DFT results

| formula | space group | case | theory | density [g/cm³] | mean distance to the nearest neighbour [Å] | lattice constant a [Å] | lattice constant c [Å] | mean distance from Ni to its 12 nearest neighbours [Å] | mean distance from Cu to its 12 nearest neighbours [Å] |
|---|---|---|---|---|---|---|---|---|---|
| Rh8CuNi | P4/nmm | 2 + 2 superlattice | DFT (r2SCAN) | 11.82 | 2.624 | 2.688 | 36.77 | 2.601 | 2.645 |